{"compound": "monoclinic gallia", "system": "silicon-lithium pair (Si_{Ga}–Li_{Ga}), lowest-energy configuration for each charge state", "method": "HSE", "remark": "the supercell may bias an open shell's anisotropy; not checked against measurements", "slope of the formation energy with tensile biaxial strain in the (001) plane (charge +1, Fermi level at the valence band top) [meV/%]": -10, "slope of the formation energy with tensile strain under uniaxial stress along [100] (charge +1, Fermi level at the valence band top) [meV/%]": -22}
{"compound": "α-Al2O3", "space_group": "R-3c", "system": "Mg on Al's site next to Zn on Al's site, in its lowest form at each charge", "method": "r²SCAN", "remark": "the supercell may bias an open shell's anisotropy; not checked against measurements", "slope of the formation energy with tensile biaxial strain in the (001) plane (charge -1, Fermi level at the valence band top) [meV/%]": -317, "slope of the formation energy with tensile strain under uniaxial stress along [100] (charge -1, Fermi level at the valence band top, minimum over orientations) [meV/%]": -134, "slope of the formation energy with tensile strain under uniaxial stress along [100] (charge -1, Fermi level at the valence band top, maximum over orientations) [meV/%]": -94}